First-principles data

We ran r2SCAN ΔSCF on an In atom (neighbours O at 2.05, 2.15, 2.17 and 2.30 Å; H at 1.86 Å; nearest metal Zn at 3.42 Å; 1.86 Å from the defect) at an O vacancy holding one H (charge +1; as H on metal; the missing O was bonded to 2 In and 1 Ga; nearest metals In at 2.0 Å, In at 2.2 Å, Ga at 2.9 Å, In at 3.3 Å and In at 3.9 Å) in amorphous In-Ga-Zn oxide (In:Ga:Zn = 4:1:1) (remark: not checked against measurements; a learned potential made the glass; includes a lasting rearrangement of the glass; without the cell's charged background, about 0.2 eV higher per unit of positive charge) and found that its core-level In 3d binding-energy shift (relative to its element's mean in the defect-free film) is -0.06 eV.

We ran r2SCAN ΔSCF on an In atom (neighbours O at 2.11, 2.21, 2.22, 2.23 and 2.30 Å; H at 1.87 Å; nearest metal Zn at 3.08 Å; 1.87 Å from the defect) at interstitial H (charge -1; as H on metal; nearest metals In at 1.9 Å, In at 1.9 Å, Zn at 2.8 Å, Zn at 2.9 Å and In at 3.1 Å) in amorphous oxide of In and Zn in the atomic ratio 5:1 (remark: not checked against measurements; a learned potential made the glass; usually not the lowest form at this charge; includes a lasting rearrangement of the glass; without the cell's charged background, about 0.2 eV higher per unit of positive charge) and found that its core-level In 3d binding-energy shift (relative to its element's mean in the defect-free film) is 0.07 eV.

We ran r2SCAN ΔSCF on an In atom (neighbours O at 2.06, 2.08, 2.08 and 2.09 Å; nearest metal In at 3.16 Å; 2.26 Å from the defect) at an O vacancy (charge +2; the missing O was bonded to 1 In, 1 Ga and 1 Zn; nearest metals Ga at 2.0 Å, Zn at 2.1 Å, In at 2.3 Å, Ga at 2.6 Å and Ga at 3.3 Å) in a-InGaZnO4 (low density, 5.53 g/cc) (remark: not checked against measurements; a learned potential made the glass; includes a lasting rearrangement of the glass; without the cell's charged background, about 0.2 eV higher per unit of positive charge) and found that its core-level In 3d binding-energy shift (relative to its element's mean in the defect-free film) is 0.76 eV.

When an In atom (neighbours O at 1.99, 2.03, 2.10 and 2.13 Å; nearest metal Zn at 3.16 Å; 2.36 Å from the defect) at an O vacancy (charge +2; the missing O was bonded to 1 In, 1 Ga and 2 Zn; nearest metals Zn at 2.1 Å, Zn at 2.2 Å, In at 2.4 Å, Ga at 2.5 Å and In at 3.0 Å) in a-InGaZnO (In:Ga:Zn = 2:1:3) is calculated with LAK ΔSCF on r2SCAN geometries (remark: not checked against measurements; a learned potential made the glass; without the cell's charged background, about 0.2 eV higher per unit of positive charge), the core-level In 3d binding-energy shift (relative to its element's mean in the defect-free film) is 0.01 eV.

We ran r2SCAN ΔSCF on an In atom (neighbours O at 2.06, 2.06, 2.11 and 2.14 Å; nearest metal Zn at 3.19 Å; 2.31 Å from the defect) at an O vacancy (charge +2; the missing O was bonded to 2 In and 1 Ga; nearest metals In at 2.3 Å, In at 2.4 Å, Ga at 2.6 Å, Zn at 3.4 Å and Ga at 3.5 Å) in amorphous In-Ga-Zn oxide (In:Ga:Zn = 3:1:2) (remark: not checked against measurements; a learned potential made the glass; without the cell's charged background, about 0.2 eV higher per unit of positive charge) and found that its core-level In 3d binding-energy shift (relative to its element's mean in the defect-free film) is 0.84 eV.

When an In atom (with a share of the trapped electrons; neighbours O at 2.20, 2.21, 2.27, 2.30 and 2.32 Å; nearest metal Zn at 2.91 Å; 2.67 Å from the defect) at interstitial H (charge -1; as a hydroxyl; nearest metals Zn at 2.3 Å, Zn at 2.5 Å, In at 2.7 Å, In at 2.9 Å and In at 2.9 Å) in amorphous oxide of In and Zn in the atomic ratio 2:1 is calculated with HSE06 ΔSCF on r2SCAN geometries (remark: not checked against measurements; a learned potential made the glass; it may ionize in a larger cell; metals trap two of the electrons, and in HSE06 such forms are almost never as stable as charge +1; includes a lasting rearrangement of the glass; without the cell's charged background, about 0.2 eV higher per unit of positive charge), the core-level In 3d binding-energy shift (relative to its element's mean in the defect-free film) is -0.86 eV.

We ran HSE06 ΔSCF on r2SCAN geometries on W on In's site next to interstitial O in bixbyite In2O3 (space group Ia-3) (charge +3, on the In site with 6 O at 2.13 to 2.23 Å, atom: In with 6 O at 2.08 to 2.39 Å, 3.4 Å from the defect) (remark: such values missed their lab check, which had only other elements) and found that its core-level In 3d binding-energy shift (relative to the same site in the perfect crystal) is 1.30 eV and its core-level In 3d binding-energy shift (relative to the mean over In's sites in the perfect crystal) is 1.32 eV.

We ran LAK ΔSCF on r2SCAN geometries on an In atom (with a share of the trapped electrons; neighbours O at 2.17, 2.18, 2.24, 2.34 and 2.48 Å; nearest metal In at 2.77 Å; 2.74 Å from the defect) at interstitial H (charge -1; as a hydroxyl; nearest metals Ga at 2.4 Å, Ga at 2.7 Å, In at 2.7 Å, Ga at 2.9 Å and Ga at 3.6 Å) in amorphous oxide of In and Ga in the atomic ratio 1:5 (remark: not checked against measurements; a learned potential made the glass; metals trap two of the electrons, and in HSE06 such forms are almost never as stable as charge +1; includes a lasting rearrangement of the glass; without the cell's charged background, about 0.2 eV higher per unit of positive charge) and found that its core-level In 3d binding-energy shift (relative to its element's mean in the defect-free film) is -0.19 eV.

When an In atom (with a share of the trapped electrons; neighbours O at 2.16, 2.18, 2.35, 2.46 and 2.47 Å; nearest metal In at 2.81 Å; 4.37 Å from the defect) at interstitial H (charge -1; as a hydroxyl; nearest metals Ga at 2.3 Å, In at 2.4 Å, Zn at 2.7 Å, In at 2.7 Å and Zn at 2.8 Å) in a-InGaZnO (In:Ga:Zn = 2:1:2) is calculated with LAK ΔSCF on r2SCAN geometries (remark: not checked against measurements; a learned potential made the glass; it may ionize in a larger cell; metals trap two of the electrons, and in HSE06 such forms are almost never as stable as charge +1; without the cell's charged background, about 0.2 eV higher per unit of positive charge), the core-level In 3d binding-energy shift (relative to its element's mean in the defect-free film) is -0.62 eV.

When an In atom (with a share of the trapped electrons; neighbours O at 2.10, 2.12, 2.20, 2.30 and 2.39 Å; nearest metal In at 3.15 Å; 2.09 Å from the defect) at an O vacancy (charge 0; the missing O was bonded to 3 In; nearest metals In at 1.7 Å, In at 2.1 Å, In at 2.1 Å, In at 3.1 Å and In at 3.6 Å) in a-InGaZnO (In:Ga:Zn = 10:1:1) is calculated with HSE06 ΔSCF on r2SCAN geometries (remark: not checked against measurements; a learned potential made the glass), the core-level In 3d binding-energy shift (relative to its element's mean in the defect-free film) is -0.01 eV.

We ran LAK ΔSCF on r2SCAN geometries on an In atom (neighbours O at 2.07, 2.08, 2.13, 2.15 and 2.15 Å; nearest metal In at 3.16 Å) in a-InGaZnO (In:Ga:Zn = 3:1:1) (quenched structure 4, no defects) (remark: not checked against measurements; a learned potential made the glass) and found that its core-level In 3d binding-energy shift (relative to its element's mean in the defect-free film) is 0.36 eV.

When an In atom (with a share of the trapped electrons; neighbours O at 2.09, 2.22, 2.25 and 2.47 Å; nearest metal Zn at 2.91 Å; 3.88 Å from the defect) at an O vacancy holding one H (charge -1; as H on metal; the missing O was bonded to 1 In and 3 Zn; nearest metals Zn at 2.0 Å, Zn at 2.1 Å, Zn at 2.4 Å, In at 2.5 Å and Zn at 3.1 Å) in amorphous oxide of In and Zn in the atomic ratio 1:3 is calculated with HSE06 ΔSCF on r2SCAN geometries (remark: not checked against measurements; a learned potential made the glass; it may ionize in a larger cell; metals trap two of the electrons, and in HSE06 such forms are almost never as stable as charge +1; includes a lasting rearrangement of the glass; without the cell's charged background, about 0.2 eV higher per unit of positive charge), the core-level In 3d binding-energy shift (relative to its element's mean in the defect-free film) is -0.83 eV.